Simulation summary

When HfZnGa2 [P4/mmm] is calculated with r2SCAN, the magnetic moment is 0.00 μB per atom.

We ran LDA on a PrNiGe₃(1 0 0) slab [I4mm] (spin-restricted) and found that its electron work function is 4.14 eV.

We ran r2SCAN+U on Cu₂MoO₄ [I4̄3d] and found that its D_calc is 3.42 g/cc and its energy above the lowest-energy combination of other phases is 115 meV per atom.

We ran HSE06+D3 on Rb₂(NO₂)Br [Pmc2₁] and found that its theoretical Eg (direct) is 4.47 eV, its theoretical Eg^SOC is 4.41 eV, its D_calc is 3.57 g/cc and its energy above the lowest-energy combination of other phases is 10 meV per atom.

We ran r2SCAN on a ScTaGe₄(1 0 2) slab [Amm2] (remark: on the second side of (102), nearest to Ta) and found that its Ea(H₂(g) dissociative adsorption, r2SCAN) is 0.36 eV.

We ran r2SCAN on the (100) surface of SrTi3O7 [Cm] and found that its E_surf is 0.83 J m⁻².

We ran r2SCAN on the (010) surface of Li4CaMg2Si2N6 [C2/m] and found that its E_surf is 1.17 J m⁻².

When a CsLiAl₄Sb₂Te₄(0 0 1) slab [I4̄m2] is calculated with r2SCAN+rVV10, the ionisation energy I at the semilocal level is 1.82 eV and the semilocal electron affinity χ = E_vac − EC is 0.37 eV.

When Pb₂ThO₄ [I4/mmm] is calculated with r2SCAN+U, the elastic shear modulus is 28 GPa and the Young's modulus E is 68 GPa.

When Zn₁₆PbGe₇Si₈As₃₂ [P4̄] (spin-restricted) is calculated with r2SCANh, the theoretical Eg is 1.33 eV.

When TlIn₇P₈ [R3m] is calculated with r2SCAN+rVV10, the mean atomic volume is 25.9 A^3/atom.

When LaYTeO₆ [P321] is calculated with r2SCAN, the elastic shear modulus is 33 GPa and the Young's modulus E is 90 GPa.

We ran r2SCAN on KTi4As3O2 [P4/mmm] (remark: the magnetic order is undecided) and found that its site magnetic moment (max.) is 0.27 Bohr magnetons, its magnetisation μ0M is 0.00 T, its magnitude of the spin polarisation of the Fermi-level density of states is 0.00 % and its energy gain of the FM state over the most stable alternative spin configuration is -4 meV per magnetic atom.

We ran PBEsol on Zr₃Pt₁₀Au₂ [P3m1] and found that its elastic shear modulus is 86 GPa and its Young's modulus E is 231 GPa.

When MgHfO₃ [R3̄] is calculated with HSE06, the theoretical Eg (direct) is 6.78 eV and the theoretical Eg^SOC is 6.74 eV.

When Zr₅TaC₆ [C2/m] is calculated with r2SCAN, the magnetic moment is 0.00 μB per atom.